{"compound": "NaLiTeS3", "space_group": "P21/c", "system": "(001) surface", "method": "r2SCAN", "surface formation energy [J/m^2]": 0.2}
{"compound": "ScAlO3 (10-10)", "space_group": "P6_3/mmc, No. 194", "method": "r2SCAN", "surface formation energy [J/m^2]": 1.4}
{"compound": "KGaTiO4", "space_group": "I-4", "system": "(112) surface", "method": "r2SCAN", "surface formation energy [J/m^2]": 0.8}
{"compound": "Li3SiSe4 (1-10)", "space_group": "P-1, No. 2", "method": "r2SCAN+rVV10", "surface formation energy [J/m^2]": 0.3}
{"compound": "BiCu2SbS4 (11-20)", "space_group": "P3m1, No. 156", "method": "r2SCAN+D4", "surface formation energy [J/m^2]": 0.4}
{"compound": "Ti2CN", "space_group": "P4/mmm", "system": "(001) surface", "method": "r2SCAN", "surface formation energy [J/m^2]": 1.6}
{"compound": "Ti2Co (001)", "space_group": "I4/mmm, No. 139", "method": "r2SCAN", "surface formation energy [J/m^2]": 2.2}
{"compound": "ScTi6Ru7 (21-34)", "space_group": "R-3, No. 148", "method": "r2SCAN", "surface formation energy [J/m^2]": 2.9}
{"compound": "Ni14Cu10Ag3 (0001)", "space_group": "P-3m1, No. 164", "method": "r2SCAN", "surface formation energy [J/m^2]": 1.2}
{"compound": "Sc2CuAu (111)", "space_group": "Fm-3m, No. 225", "method": "r2SCAN", "surface formation energy [J/m^2]": 1.4}
{"compound": "TbNi2P (110)", "space_group": "Pnma, No. 62", "system": "no spin", "method": "r2SCAN", "surface formation energy [J/m^2]": 1.3}
{"compound": "Zr2CoRu", "space_group": "Fm-3m", "system": "(211) surface", "method": "r2SCAN", "surface formation energy [J/m^2]": 2.2}
{"compound": "VAs2", "space_group": "I4/mcm", "system": "(101) surface", "method": "r2SCAN", "surface formation energy [J/m^2]": 0.9}
{"compound": "CoNiGaGe2 (0001)", "space_group": "P3m1, No. 156", "system": "no spin", "method": "PBEsol", "surface formation energy [J/m^2]": 1.1}
{"compound": "SrYMgTaO6 (010)", "space_group": "Pc, No. 7", "method": "r2SCAN", "surface formation energy [J/m^2]": 1.4}
{"compound": "V5B6 (114)", "space_group": "I4_1/amd, No. 141", "method": "r2SCAN", "surface formation energy [J/m^2]": 3.3}